With HSE06, we obtain for Br substituting for S in Lu2FeS4 in Fd-3m (1 in 16) a ΔE_sub of 1.0 eV.
Calculations on Co substituting for Al in B2 PdAl in Pm-3m (1 in 16) with r2SCAN (remark: doubtful) yield a ΔE_sub of 1.4 eV.
Calculations on cadmium on the aluminum site in CrCuAl in P4/nmm, #129 (site fraction 1/8) with r2SCAN+SOC yield a ΔE_sub of 1.6 eV.
Calculations on P substituting for O (2-fold site) in GdSeO3Cl in Pnma (1 in 12) with rMS-RPBEl (remark: doubtful: it includes the strain energy of another functional's geometry) yield a ΔE_sub of 4.5 eV.
With SevenNet-l3i5 (machine-learned potential), we obtain for indium on the zinc site in Ba3Pd4Zn4 in I-42m, #121 (site fraction 1/12) a ΔE_sub of -0.1 eV.
With r2SCAN, we obtain for ruthenium on the iron site in cubic perovskite SrFeO3 in Pm-3m, #221 (site fraction 1/7) a ΔE_sub of 1.0 eV.
With rVV10, we obtain for oxygen on the selenium site in tetradymite-type Bi2Se2Te (site fraction 1/14) a ΔE_sub of -0.8 eV.
Calculations on gallium on the manganese site in MnAl6 in Cmcm, #63 (site fraction 1/4) with PBEsol yield a ΔE_sub of 2.4 eV.
Calculations on mercury on the indium site in Ag5In in R3m, #160 (site fraction 1/4) with PET-MAD-S 1.6 (machine-learned potential) yield a ΔE_sub of 0.0 eV.
With LDA, we obtain for germanium on the boron site (site 2 of 2) in AlB2P3 in P6_3mc, #186 (site fraction 1/16) (remark: doubtful: it includes the strain energy of another functional's geometry) a ΔE_sub of 1.5 eV.
With PET-MAD-S 1.6 (machine-learned potential), we obtain for copper on the silver site in PtAg3 in Pm-3m, #221 (site fraction 1/24) a ΔE_sub of 0.1 eV.
With HSE06, we obtain for Ga substituting for Si in La3Pd2Si2N3 in I4/mmm (1 in 10) a ΔE_sub of 0.8 eV.
Calculations on mercury on the zinc site in Rh3Zn in I4/mmm, #139 (site fraction 1/8) with r2SCAN yield a ΔE_sub of 1.5 eV.
With HSE06, we obtain for O substituting for N in SrLaRh2N2 in P-4m2 (1 in 8) a ΔE_sub of -2.1 eV.
With HSE06, we obtain for oxygen on the nitrogen site (next to 2 Ga and 2 In) in InGa3N4 in Pmm2, #25 (site fraction 1/16) (remark: doubtful: it includes the strain energy of another functional's geometry) a ΔE_sub of -1.3 eV.
Calculations on platinum on the iridium site in Ru4Ir in R-3m, #166 (site fraction 1/7) with PET-OMat-S (machine-learned potential) yield a ΔE_sub of 0.1 eV.
Calculations on Ga substituting for Mg in BaMgH4 in Cmcm (1 in 8) with LDA (remark: doubtful: it includes the strain energy of another functional's geometry) yield a ΔE_sub of 2.0 eV.
Calculations on aluminum on the silicon site in LaCu2GeSi in I4mm, #107 (site fraction 1/5) with r2SCAN+rVV10 yield a ΔE_sub of 0.5 eV.
With TM, we obtain for vanadium on the iridium site in IrO2 in P4_2/mnm, #136 (site fraction 1/8) (remark: doubtful: it includes the strain energy of another functional's geometry) a ΔE_sub of -4.6 eV.
Calculations on Ga substituting for As in Pd7InSb2As2 in C2/m (1 in 8) with HSE06 (remark: doubtful: it includes the strain energy of another functional's geometry) yield a ΔE_sub of 0.5 eV.
Calculations on arsenic on the copper site in wurtz-stannite Cu2CdSiS4 (site fraction 1/8) with HSE06 (remark: doubtful: it includes the strain energy of another functional's geometry) yield a ΔE_sub of 3.0 eV.
Calculations on Si substituting for As in SrCaCu2As2 in P-3m1 (1 in 8) with SevenNet-0 (machine-learned potential) yield a ΔE_sub of 1.3 eV.
With PET-OMat-S (machine-learned potential), we obtain for Mn substituting for Ni in YRh2NiB in P2/m (1 in 6) a ΔE_sub of 0.8 eV.
Calculations on tantalum on the titanium site (next to 8 Ir and 4 Ti) in Ti5MnIr6 in P2/m, #10 (site fraction 1/10) with MS-B86bl (remark: not the ground state; doubtful: it includes the strain energy of another functional's geometry) yield a ΔE_sub of 0.8 eV.